* InGa$_{3}$AlP$_{2}$As$_{3}$ (#8): LDA (remark: doubtful: it includes the strain energy of another functional's geometry) alloy formation enthalpy from the Cm parent compounds In$_{4}$AlP$_{2}$As$_{3}$ and Ga$_{4}$AlP$_{2}$As$_{3}$ 4.360 meV/atom